amorphous SrTiO3, reaction Ti-O + H2O → Ti-OH + H-O of one molecule with one Ti-O bond, at one 1.87 Å bond picked as typical, with the attacked Ti bonded to 4 O, and the leaving O to 2 Ti and 2 Sr at angles of 89°, 91° and 136° to the bond by PBE0-D3(BJ) on r2SCAN+rVV10 geometries (remark: a learned potential made the glass; leaves out any barrier to the bond's final parting; a higher saddle may lie on the way) -> calculated E_LUMO − E_HOMO at Γ for the TS cell 5.25 eV